Computed values

Q: What does ωB97X-D3(BJ) give for gaseous CoCp(CO)(py) (name: carbonyl(cyclopentadienyl)(pyridine)cobalt) (remark: a ground state's spin is unsure)?
A: The unpaired spin population on the carbon monoxide ligand from Hirshfeld analysis is -0.08 and the Hirshfeld α−β population summed over the C5H5N ligand is 0.06.